Computed values

Within LDA on r²SCAN+rVV10 geometries, a short-circuited Rh(111)/Hf0.5Zr0.5O2(111)/Rh(111) capacitor with the film in the ferroelectric Pca2_1 phase (6 cation planes thick, ordered alloy, fcc Rh strained to fit the film, abrupt single-domain model, polarization counted from cubic fluorite, with 1/2 F added for each outermost cation at its top interface) (remark: not checked against measurements; rough, as the potential in the film isn't linear) is found to have an up-minus-down polarization difference in n-type SBH, averaged over both electrodes of 0.19 eV.